DFT results

the short-circuited TiN(111)/Pca2_1-Hf$_{0.5}$Zr$_{0.5}$O$_2$(001)/TiN(111) heterostructure with each electrode terminated by its Ti plane (8 cation planes thick, ordered alloy, rock-salt TiN strained to fit the film, abrupt single-domain model, polarization counted from cubic fluorite, with Al in place of the metal of the electrode's first plane at its top interface, at the bottom electrode) was studied in r2SCAN+rVV10 (remark: this method missed its lab check; includes any change in the interface's bonding), where its effective screening length λ$_{eff}$ equals 0.056 Å.